Simulation summary

formula; symmetry; case; functional; remark; result
ordered Hf0.5Ti0.5NiCuIn; No. 115; -; OFR2; -; near-Fermi-level density of states (DOS, window half-width ≈ 0.4 eV) 0.484 states/eV per atom
CaGa4O7; No. 15; -; AM05; -; "theoretical largest E_g near the Fermi energy 2.818 eV; theoretical gap between the highest occupied and lowest unoccupied levels 2.818 eV"
(100) VPd2 surface; No. 71; 6.7 Å film; DFT-r2SCAN; doubtful; E_vac − E_F 4.28 eV
CrCo2GaC; No. 123; -; PBEsol+DMFT; -; "largest local d moment surviving at long times in the paramagnet 1.034 μ_B; instantaneous d-shell moment (maximum over sites) 2.149 μ_B"
YScPt; P31m; Hf substituting for Y, 1 in 9; DFT-HSE06; -; ΔE_sub 0.51 eV
MgSc2B6; No. 191; -; PET-OMat-S (machine-learned potential); -; "Hill shear modulus 173.0 GPa; E_Hill 388.7 GPa; single-crystal elastic constant C11 465.6 GPa; single-crystal elastic constant C12 49.57 GPa; single-crystal elastic constant C13 44.71 GPa; single-crystal elastic constant C33 352.7 GPa"
RuRhAl2; Fm-3m; Ni substituting for Rh, 1 in 8; DFT-PBEsol; doubtful; near-Fermi-level density of states (DOS, window half-width ≈ 0.4 eV) 0.350 states/eV per atom
NaBa3P; No. 194; -; DFT-r2SCAN; -; "ρ 2.816 g/cc; average nearest-neighbour interatomic distance 3.393 angstrom; lattice constant a 8.965 angstrom; cell parameter along the c axis 7.895 angstrom; mean bond length at the P site for 6-fold coordination 3.119 angstrom"
Ti4MoC5; R-3m; -; DFT-PBEsol; -; bulk modulus B_0 287 GPa
YbCuSb2; P4/nmm; (101) surface, 11.7 Å film; HISS; -; theoretical VBM–CBM gap 0.00 eV
Mg3PdIn; -; (001)-oriented film, about 9 Å thick (on the ordered crystal's own axes), with Sn for the outermost In; DFT-HSE06; doubtful; near-Fermi-level density of states (DOS, window half-width ≈ 0.2 eV) 0.219 states/eV per atom
ScGaAlN3; P63mc; neutral Al vacancy, 36-atom cell; DFT-r2SCAN; -; "total spin moment per cell 3 μ_B; maximum local spin moment 0.674 μ_B"
(010) La2Mo2C3 surface; No. 12; 8.6 Å film; BEEF-vdW; -; theoretical VBM–CBM gap 0.00 eV
Ta7Ag; No. 229; -; DFT-PBEsol; -; bulk modulus B_0 203 GPa
(100) Ge3Si2C surface; No. 119; 7.4 Å film, hydrogen-capped; DFT-PBEsol; -; surface energy referenced to the bulk and molecular H2 -0.213 J m⁻²
TaW2Mo; No. 44; neutral V_Mo, 36-atom cell, from the pure elements; DFT-r2SCAN; -; formation enthalpy 4.44 eV